Computed values

β-Ga2O3 (space group C2/m), Be on Ga's site next to a vacancy of O, charge 0, spin 1/2, on the Ga site with 4 O at a mean 1.84 Å and the O site with 3 Ga at a mean 1.91 Å, about Cs symmetry
functional: PBEsol on HSE06 geometries
remark: this charge is never the stable one
net spin magnetization summed over all Be sites: 0.03 electrons
net spin magnetization summed over all Ga sites: 0.51 electrons
net spin magnetization summed over all O sites: 0.46 electrons